Computed values

With r²SCAN, we obtain for Rh3Ti (Pm-3m, no. 221) a unit-cell parameter a of 3.8211 Å. When it is measured, a = 3.822 Å (Cu3Au type).